DFT results

When ScSbO$_{4}$ (P2/c) is calculated with r²SCAN, of the electrons alone, at long wavelengths, the refractive index is 2.044 and the birefringence is 0.087. When Na$_{11}$Te$_{4}$F$_{3}$ (I-4m2) is calculated with r²SCAN, of the electrons alone, at long wavelengths, the refractive index is 1.962 and the birefringence is 0.004. When CsRb$_{2}$Ta(O$_{2}$)$_{4}$ (I-42m) is calculated with r²SCAN, of the electrons alone, at long wavelengths, the refractive index is 1.634 and the birefringence is 0.024. We ran r²SCAN, of the electrons alone, at long wavelengths on PbF$_{2}$ (P6$_{3}$mc) and found that its refractive index is 1.823 and its birefringence is 0.033. Experiment gives PbF2 (phase not stated) a refractive index of 1.75 (single crystal, at 1000 nm). When cubic K$_{2}$SiF$_{6}$ is calculated with r²SCAN, of the electrons alone, at long wavelengths, the refractive index is 1.365 and the birefringence is 0.000. In the lab, K2SiF6 (Fm-3m) shows a refractive index of 1.4 (hieratite). When InTiTaO$_{6}$ (Pna2$_{1}$) is calculated with r²SCAN, of the electrons alone, at long wavelengths, the refractive index is 2.236 and the birefringence is 0.098. When KAsF6 (R-3) is calculated with r²SCAN, of the electrons alone, at long wavelengths, the refractive index is 1.402 and the birefringence is 0.012. When NaLiS (P4/nmm) is calculated with r²SCAN, of the electrons alone, at long wavelengths, the refractive index is 1.899 and the birefringence is 0.014. When Li$_{2}$ZnTiO$_{4}$ (I-4) is calculated with r²SCAN, of the electrons alone, at long wavelengths, the refractive index is 1.861 and the birefringence is 0.073. We ran r²SCAN, of the electrons alone on LiAlS2 (Pna21) and found that its refractive index is 1.997 and its birefringence is 0.033. When Nd$_{2}$TiN$_{2}$S$_{2}$ (Fmm2) is calculated with r²SCAN, of the electrons alone, at long wavelengths, the refractive index is 3.071 and the birefringence is 0.282. When MgHfF6 (R-3) is calculated with r²SCAN, of the electrons alone, at long wavelengths, the refractive index is 1.403 and the birefringence is 0.001.